Simulation summary

We ran sX-LDA on trigonal RbKPdC2 [P3m1] and found that its theoretical energy gap is 2.5 eV.

We ran PET-OMAD-S+D3(BJ) (machine-learned potential) on BiTlSe3 [R3m] (on the lattice of BiInSe3) and found that its lowest Γ-point phonon frequency excluding acoustic modes (imaginary reported as negative) is 42.12 cm-1.

When MgZn4Se2STe2 [Cm] is calculated with HSE06, the highest zone-center phonon frequency of the computed cell is 332.9 cm-1 and the mixing enthalpy with respect to Cm MgZn4Se3Te2 and Cm MgZn4S3Te2 is 2.161 meV atom⁻¹.

We ran r²SCAN+SOC on rhombohedral SrCu3 [R-3m] and found that its mean density of states in a window of roughly ±0.2 eV centred on E_F is 0.368 states/eV per atom and its mean Fermi velocity ⟨v_F⟩ is 6.843 10⁵ m/s.

When tetragonal YCr2GeSi [I4mm] is calculated with PBEsol+SOC (remark: not the ground state), the magnetization M is 0.2 μ_B/atom.

We ran MACE-MPA-0 (machine-learned potential) on antiperovskite Sr3SnO [Pm-3m] and found that its lowest Γ-point phonon frequency excluding acoustic modes (imaginary reported as negative) is 76.76 cm-1.

When rhombohedral Rb2AuH [R-3m] is calculated with WC, the compression modulus is 13 GPa.

When orthorhombic SnGe2 [Imm2] is calculated with optB88-vdW, the formation energy from the elements is 0.0 eV per atom.